Simulation summary

We ran r²SCAN on TaZr4B2 [Pm] and found that its magnetization M is 0.00 μB/atom.